Simulation summary

HSE06 run on HgZn3STe3 in Amm2, No. 38, (010) face, film thickness 17.0 Å finished: average nearest-neighbour interatomic distance = 2.522 Å, extent of the slab's atomic coordinates along the surface normal = 17.51 Å, shortest interatomic distance = 2.339 Å
PBEsol run on Ag5Se2S in Imm2, No. 44, (100) face, film thickness 6.6 Å finished: average nearest-neighbour interatomic distance = 2.515 Å, extent of the slab's atomic coordinates along the surface normal = 5.068 Å, shortest interatomic distance = 2.414 Å
r2SCAN run on MgRh4Ge6 in I-42m, (001) surface, 4.5 Å film finished: average nearest-neighbour interatomic distance = 2.457 Å, extent of the slab's atomic coordinates along the surface normal = 3.690 Å, shortest interatomic distance = 2.400 Å
r2SCAN run on TiNi2Cu in P4/mmm, No. 123, (110) face, film thickness 10.7 Å finished: average nearest-neighbour interatomic distance = 2.441 Å, extent of the slab's atomic coordinates along the surface normal = 8.702 Å, shortest interatomic distance = 2.374 Å
PBEsol run on HfCrP in Pnma, No. 62, (001) face, film thickness 3.7 Å finished: average nearest-neighbour interatomic distance = 2.440 Å, extent of the slab's atomic coordinates along the surface normal = 2.359 Å, shortest interatomic distance = 2.339 Å
r2SCAN run on ε-Ag3Sn, (100) face, film thickness 7.2 Å finished: average nearest-neighbour interatomic distance = 2.939 Å, extent of the slab's atomic coordinates along the surface normal = 5.078 Å, shortest interatomic distance = 2.883 Å
r2SCAN run on Sc3Ru2PdIn3 in P-62m, No. 189, (10-10) face, film thickness 19.8 Å finished: average nearest-neighbour interatomic distance = 2.721 Å, extent of the slab's atomic coordinates along the surface normal = 17.94 Å, shortest interatomic distance = 2.517 Å
PBEsol run on Ca3Ag2Ge4 in C2/m, No. 12, (010) face, film thickness 6.5 Å finished: average nearest-neighbour interatomic distance = 2.663 Å, extent of the slab's atomic coordinates along the surface normal = 4.659 Å, shortest interatomic distance = 2.447 Å
HSE06 run on FrInO2 in I-42d, No. 122, (110) face, film thickness 15.7 Å finished: average nearest-neighbour interatomic distance = 2.268 Å, extent of the slab's atomic coordinates along the surface normal = 14.57 Å, shortest interatomic distance = 1.931 Å
PBEsol run on MoRu3Ni2 in Amm2, No. 38, (010) face, film thickness 4.0 Å finished: average nearest-neighbour interatomic distance = 2.421 Å, extent of the slab's atomic coordinates along the surface normal = 2.512 Å, shortest interatomic distance = 2.265 Å
r2SCAN run on Ti3Nb2Ru5 in P4/mmm, No. 123, (101) face, film thickness 9.0 Å finished: average nearest-neighbour interatomic distance = 2.579 Å, extent of the slab's atomic coordinates along the surface normal = 8.077 Å, shortest interatomic distance = 2.488 Å
r2SCAN run on AgCuSb in I4/mmm, No. 139, (100) face, film thickness 8.3 Å finished: average nearest-neighbour interatomic distance = 2.623 Å, extent of the slab's atomic coordinates along the surface normal = 6.530 Å, shortest interatomic distance = 2.574 Å